First-principles data

[r2SCAN meta-GGA] amorphous Ga2O3 (a-Ga2O3), O atom (bonded to 3 Ga at 1.86 to 1.89 Å) (the 3rd highest in coupling of 3 such), defect-free, quenched sample 1 (remark: such values missed their lab check; a learned potential made the glass): ¹⁷O QCC (C_Q) = 5.39 MHz, electric-field-gradient (EFG) asymmetry η = 0.38
[r2SCAN on HSE06 geometries] alpha-quartz silica, pair made of Cu in an interstitial position and a substitutional C impurity at the O site, charge +1, spin 1, about C1 symmetry, nucleus: Si with 3 O at 1.60 to 1.68 Å and 1 C at 1.79 Å, 1.79 Å from the atom with the most spin (remark: the ground state is unsure): ∫(ρ↑ − ρ↓) dV over the atom's Voronoi cell = 0.024 electrons
[r2SCAN+rVV10] free-standing (110) slab of polar orthorhombic (Pca21) HfO2 with 8 cation layers, polar axis c, with 3 × (O replaced by 2 F) on each face per 36 Å² cell (remark: not checked against measurements; it may have no barrier to the lower form; only metastable): effective coordination number in cation layer 1 from the surface, averaged over both faces = 5.8, effective coordination number in cation layer 2 from the surface, averaged over both faces = 7.0, effective coordination number in cation layer 3 from the surface, averaged over both faces = 6.9, effective coordination number in cation layer 4 from the surface, averaged over both faces = 6.7
[ωB97M-V//ωB97X-D3(BJ)] gaseous GaBr3(C2H4), name: tribromo(ethylene)gallium: Br 4p character of the orbital vacated on vertical ionization = 99 %, r.m.s. radius of the orbital that loses an electron on vertical ionisation = 2.2 Å
[r2SCAN+rVV10//rev-vdW-DF2] dissociation of adsorbed Al(N(CH3)2)(C2H5) into adsorbed Al(C2H5) and adsorbed N(CH3)2 on Al/Sc-terminated Al3Sc(111) (remark: this method puts whole depositions too far uphill): ΔE of reaction with adsorbates at infinite separation = 0.32 eV
[ωB97M-V/C-PCM//B3LYP-D4] aqueous cleavage of the Si-O bond of Si(OSiH3)2(CH3)-OSiH3 (a cluster model of a low-k organosilicate) by H2O2 (keeping its O-O bond), 3 further explicit waters, etchant at 1 mol/L, associative path (remark: this method missed its lab check; in ωB97M-V/SMD it lies below a neighboring minimum, so is no barrier from that side): Gibbs free energy of the first transition state (Si-O bond formation and 2 H transfers) relative to the separated reactants at 25 °C = 113.7 kJ mol⁻¹, Gibbs free energy ΔG at 25 °C of the second transition state, involving cleavage of the Si–O bond and 2 hydrogen transfers, referenced to infinitely separated reactants = 116.0 kJ mol⁻¹
[ωB97X-D3(BJ)] bimolecular gas-phase addition step H2O + VOCl3 → V(OH)2Cl3: H–O distance in the product (broken bond) = 3.93 Å, Mayer bond order of the broken H-O bond in the product = 0.00, new V–O bond length in the product = 1.74 Å, Mayer bond order between the newly bonded V and O atoms in the product = 1.32, new H–O bond length in the product = 0.97 Å, Mayer bond order between the newly bonded H and O atoms in the product = 0.92
[ωB97M-V//ωB97X-D3(BJ)] an intermediate of the gas-phase ligand exchange NiCl2 + BH3 → NiHCl + BH2Cl, triplet, with both the old and the new bonds (remark: not checked against measurements): H − H(separated reactants) at 298 K = -118.9 kJ mol⁻¹